First-principles data

Formula & System & Theory & Remark & Result \\
\hline
the aqueous cleavage of the Ge-Si bond of Ge(OH)3-SiH3 (a cluster model of SiGe) by F⁻ with NH4⁺ & 3 further explicit waters, etchant at 1 mol/L, its parts already together, an alternative to the lowest path found, associative path & ωB97M-V/SMD//B3LYP-D4 & this method missed its lab check; ωB97M-V's barriers for Ge and SiGe are far above those from measured etch rates & ΔG‡(25 °C, largest rise from reactants or any earlier minimum) 151.6 kJ mol⁻¹ \\
Ge-Si bond oxidation by H$_{2}$O$_{2}$ + HF in water (SiGe, cluster model Ge(SiH$_{3}$)$_{3}$-SiH$_{3}$) & 3 further explicit waters, etchant at 1 mol/L, its parts already together, multistep oxidation & PBE0-D3(BJ)/SMD//B3LYP-D4 & this method missed its lab check; ωB97M-V's barriers for Ge and SiGe are far above those from measured etch rates & ΔG‡(25 °C, largest rise from reactants or any earlier minimum) 105.9 kJ mol⁻¹; log10(k$_{Eyring}$/s⁻¹) per bond at 25 °C with 1 mol/L pre-associated etchant -5.8 \\
the aqueous cleavage of the Si-H bond of Si(SiH3)3-H (a cluster model of silicon) by HF2⁻ & no further explicit waters, etchant at 1 mol/L, associative path & LC-ωPBE-D3(BJ)/SMD//B3LYP-D4 & this method missed its lab check; with so few waters the barrier may be far off & ΔG‡(25 °C, largest rise from reactants or any earlier minimum) 90.9 kJ mol⁻¹; log₁₀(k$_{TST}$/s⁻¹) per bond (25 °C, [etchant] = 1 M) -3.1 \\
rupture of the Si–Br bond of the post-halogen-etch silicon model cluster Si(SiH$_{3}$)$_{3}$–Br by H$_{3}$PO$_{4}$(aq) & 3 further explicit waters, etchant at 1 mol/L, associative path & r²SCAN-D4/SMD//B3LYP-D4 & this method missed its lab check & ΔG‡(25 °C, largest rise from reactants or any earlier minimum) 31.9 kJ mol⁻¹; log₁₀(k$_{TST}$/s⁻¹) per bond (25 °C, [etchant] = 1 M) 7.2 \\
aqueous Si-Ge scission with OH⁻ as the etching species (Si(OH)$_{3}$-Ge(SiH$_{3}$)$_{3}$ cluster for SiGe) & 3 further explicit waters, etchant at 1 mol/L, associative path & ωB97M-V/C-PCM//B3LYP-D4 & this method missed its lab check; ωB97M-V's barriers for Ge and SiGe are far above those from measured etch rates & ΔG‡(25 °C, largest rise from reactants or any earlier minimum) 53.1 kJ mol⁻¹; log₁₀(k$_{TST}$/s⁻¹) per bond (25 °C, [etchant] = 1 M) 3.5 \\
aqueous cleavage of the Ge-Si bond of GeH2-Si on an edge of a ten-atom cage cut from silicon and capped with H, as on a (100) face, with Si elsewhere (a cluster model of SiGe) by water & 3 further explicit waters, in pure water, an alternative to the lowest path found, direct path with no adduct & LC-ωPBE-D3(BJ)/SMD//B3LYP-D4 & this method missed its lab check; ωB97M-V's barriers for Ge and SiGe are far above those from measured etch rates & ΔG‡(25 °C, largest rise from reactants or any earlier minimum) 194.0 kJ mol⁻¹ \\
Si-O hydrolysis step in acidic wet etching of SiO$_{2}$ (modeled by the Si(OSiH$_{3}$)(OH)$_{2}$-OSiH$_{3}$ cluster) with aqueous H$_{3}$O⁺ & no further explicit waters, etchant at 1 mol/L, associative path & ωB97M-V/C-PCM//B3LYP-D4 & this method missed its lab check; with so few waters the barrier may be far off & ΔG‡(25 °C, largest rise from reactants or any earlier minimum) 57.9 kJ mol⁻¹; log₁₀(k$_{TST}$/s⁻¹) per bond (25 °C, [etchant] = 1 M) 2.6 \\
aqueous oxidation of the Si-H bond of Si-H on the dimer of a nine-atom cage cut from Si(100) and capped with H (a cluster model of silicon) by ClO⁻ & 3 further explicit waters, etchant at 1 mol/L, an alternative to the lowest path found, one-step oxidation & PBE0-D3(BJ)/SMD//B3LYP-D4 & this method missed its lab check; only the oxidant's O transfer was searched, and its Cl transfer may be much faster & ΔG‡(25 °C, largest rise from reactants or any earlier minimum) 73.4 kJ mol⁻¹ \\
the aqueous cleavage of the Si-N bond of Si(NH2)3-NHSiH3 (a cluster model of silicon nitride) by HF with H3PO4 & 3 further explicit waters, etchant at 1 mol/L, its parts already together, an alternative to the lowest path found, associative path & ωB97M-V/C-PCM//B3LYP-D4 & this method missed its lab check; the vibrations don't confirm a saddle; ωB97M-V's Si-N barriers are far below those from measured etch rates & ΔG‡(25 °C, largest rise from reactants or any earlier minimum) 66.1 kJ mol⁻¹ \\
the aqueous cleavage of the Hf-O bond of HfF3-OSi(OH)3 (a cluster model of a silicate of Hf) by HF with H3O⁺ & 3 further explicit waters, etchant at 1 mol/L, its parts already together, a path on which the metal first binds the new group & PBE0-D3(BJ)/SMD//B3LYP-D4 & this method missed its lab check; B3LYP-D4 and ωB97M-V disagree, so the saddle may be misplaced; the metal has fewer neighbors than in many solids, so may react far more easily than its film; the metal may hold too few waters; ωB97M-V's barriers on metals are below measured ones; forms with a further bridge, which can be much lower, were left out & ΔG‡(25 °C, largest rise from reactants or any earlier minimum) 47.5 kJ mol⁻¹; log10(k$_{Eyring}$/s⁻¹) per bond at 25 °C with 1 mol/L pre-associated etchant 4.5 \\
breaking of the Sc-O bond in a cluster model of Sc$_{2}$O$_{3}$, Sc(OH)$_{2}$(H$_{2}$O)-OSc(OH)$_{2}$(H$_{2}$O), by HF with H$_{3}$O⁺ participation in the aqueous phase & 3 further explicit waters, etchant at 1 mol/L, its parts already together, an alternative to the lowest path found, a path on which the metal first binds the new group & LC-ωPBE-D3(BJ)/SMD//B3LYP-D4 & this method missed its lab check; the metal has fewer neighbors than in many solids, so may react far more easily than its film; the metal may hold too few waters; ωB97M-V's barriers on metals are below measured ones; forms with a further bridge, which can be much lower, were left out & ΔG‡(25 °C, largest rise from reactants or any earlier minimum) 52.5 kJ mol⁻¹ \\
Si–Ge bond scission in aqueous SiH$_{3}$-GeH$_{3}$, a molecular model of SiGe, by H2O with the aid of NH$_{3}$ & 3 further explicit waters, etchant at 1 mol/L, an alternative to the lowest path found, associative path & ωB97M-V/SMD//B3LYP-D4 & this method missed its lab check; ωB97M-V's barriers for Ge and SiGe are far above those from measured etch rates & ΔG‡(25 °C, largest rise from reactants or any earlier minimum) 80.2 kJ mol⁻¹ \\
F⁻-mediated splitting of Sc(OH)F(H$_{2}$O)-NHSc(OH)$_{2}$(H$_{2}$O) (ScN model cluster) at its Sc–N bond under aqueous conditions & 3 further explicit waters, etchant at 1 mol/L, a path on which the metal first binds the new group & PBE0-D3(BJ)/SMD//B3LYP-D4 & this method missed its lab check; the metal has fewer neighbors than in many solids, so may react far more easily than its film; the metal may hold too few waters; ωB97M-V's barriers on metals are below measured ones; forms with a further bridge, which can be much lower, were left out & ΔG‡(25 °C, largest rise from reactants or any earlier minimum) 51.2 kJ mol⁻¹; log₁₀(k$_{TST}$/s⁻¹) per bond (25 °C, [etchant] = 1 M) 3.8 \\
the aqueous cleavage of the Si-C bond of SiF3-C(SiH3)3 (a cluster model of SiC or SiCO) by HF2⁻ & 3 further explicit waters, etchant at 1 mol/L, associative path & r²SCAN-D4/SMD//B3LYP-D4 & this method missed its lab check; rough, as its top isn't a saddle & ΔG‡(25 °C, largest rise from reactants or any earlier minimum) 73.4 kJ mol⁻¹; log₁₀(k$_{TST}$/s⁻¹) per bond (25 °C, [etchant] = 1 M) -0.1 \\
aqueous Si-O scission with OH⁻ as the etching species (Si(OH)F$_{2}$-OSiH$_{3}$ cluster for SiO$_{2}$) & 4 further explicit waters, etchant at 1 mol/L, associative path & LC-ωPBE-D3(BJ)/SMD//B3LYP-D4 & this method missed its lab check & ΔG‡(25 °C, largest rise from reactants or any earlier minimum) 67.3 kJ mol⁻¹; log₁₀(k$_{TST}$/s⁻¹) per bond (25 °C, [etchant] = 1 M) 1.0 \\
the aqueous cleavage of the Si-Ge bond of SiH2(GeH3)-GeH3 (a cluster model of SiGe) by HF with H3O⁺ & 3 further explicit waters, etchant at 1 mol/L, its parts already together, associative path & ωB97M-V/SMD//B3LYP-D4 & this method missed its lab check; ωB97M-V's barriers for Ge and SiGe are far above those from measured etch rates & ΔG‡(25 °C, largest rise from reactants or any earlier minimum) 128.7 kJ mol⁻¹; log10(k$_{Eyring}$/s⁻¹) per bond at 25 °C with 1 mol/L pre-associated etchant -9.8 \\
aqueous Zr-O scission with HF$_{2}$⁻ as the etching species (Zr(OH)$_{2}$F-OZr(OH)$_{3}$ cluster for ZrO$_{2}$) & 3 further explicit waters, etchant at 1 mol/L, an alternative to the lowest path found, a path on which the metal first binds the new group & ωB97M-V/C-PCM//B3LYP-D4 & this method missed its lab check; the metal has fewer neighbors than in many solids, so may react far more easily than its film; the metal may hold too few waters; ωB97M-V's barriers on metals are below measured ones; forms with a further bridge, which can be much lower, were left out & ΔG‡(25 °C, largest rise from reactants or any earlier minimum) 70.4 kJ mol⁻¹ \\
oxidation of the Si-Si bond in the silicon cluster model Si(SiH$_{3}$)$_{2}$F-SiH$_{3}$ by H$_{2}$SO$_{5}$ in aqueous solution & 3 further explicit waters, etchant at 1 mol/L, its parts already together, multistep oxidation & ωB97M-V/C-PCM//B3LYP-D4 & this method missed its lab check & ΔG‡(25 °C, largest rise from reactants or any earlier minimum) 125.0 kJ mol⁻¹; log10(k$_{Eyring}$/s⁻¹) per bond at 25 °C with 1 mol/L pre-associated etchant -9.1 \\
aqueous cleavage of the Si-O bond of Si(OH)-O at a corner of the cage Si4O6, whose other corners bear H (a cluster model of SiO2) by water (helped by H3PO4) & 3 further explicit waters, etchant at 1 mol/L, associative path & ωB97M-V/SMD//B3LYP-D4 & this method missed its lab check & ΔG‡(25 °C, largest rise from reactants or any earlier minimum) 63.0 kJ mol⁻¹; log₁₀(k$_{TST}$/s⁻¹) per bond (25 °C, [etchant] = 1 M) 1.7; decimal logarithm of the second-order Eyring rate coefficient per bond in dm³ mol⁻¹ s⁻¹ at 25 °C and infinite dilution 1.7 \\
HF-mediated Mo–O bond scission in the MoO$_{3}$ model cluster MoO$_{2}$(OH)-OMoO$_{2}$OH in water & 6 further explicit waters, etchant at 1 mol/L, a path on which the metal first binds the new group & r²SCAN-D4/SMD//B3LYP-D4 & this method missed its lab check; the metal has fewer neighbors than in many solids, so may react far more easily than its film; the metal may hold too few waters; ωB97M-V's barriers on metals are below measured ones; forms with a further bridge, which can be much lower, were left out & ΔG‡(25 °C, largest rise from reactants or any earlier minimum) 38.8 kJ mol⁻¹; log₁₀(k$_{TST}$/s⁻¹) per bond (25 °C, [etchant] = 1 M) 6.0 \\
the aqueous cleavage of the Ge-Si bond of GeH(OH)2-SiH3 (a cluster model of SiGe) by NH2O⁻ & 3 further explicit waters, etchant at 1 mol/L, associative path & ωB97M-V/SMD//B3LYP-D4 & this method missed its lab check; ωB97M-V's barriers for Ge and SiGe are far above those from measured etch rates & ΔG‡(25 °C, largest rise from reactants or any earlier minimum) 84.4 kJ mol⁻¹; log₁₀(k$_{TST}$/s⁻¹) per bond (25 °C, [etchant] = 1 M) -2.0; decimal logarithm of the second-order Eyring rate coefficient per bond in dm³ mol⁻¹ s⁻¹ at 25 °C and infinite dilution -2.0 \\
aqueous oxidation of the Si-P bond of Si(OH)3-PH2 (a cluster model of phosphorus-doped silicon) by peracetic acid & 3 further explicit waters, etchant at 1 mol/L, an alternative to the lowest path found, multistep oxidation & LC-ωPBE-D3(BJ)/SMD//B3LYP-D4 & this method missed its lab check & ΔG‡(25 °C, largest rise from reactants or any earlier minimum) 108.7 kJ mol⁻¹ \\